DFT results

1. monoclinic ZrO2 (P2_1/c), La atom occupying a Zr lattice site, charge +1, spin 1, about C1 symmetry, nucleus: Zr with 7 O at 2.01 to 2.35 Å, 2.13 Å from the atom with the most spin: HSE06 (remark: a lower, rearranged state exists; the isotropic part is numerically unsure by about 3 MHz; the isotropic part lacks core polarization) principal ⁹¹Zr hyperfine value (smallest in size) 6.37 MHz, principal ⁹¹Zr hyperfine value (middle in size) 7.83 MHz, principal ⁹¹Zr hyperfine value (largest in size) 8.66 MHz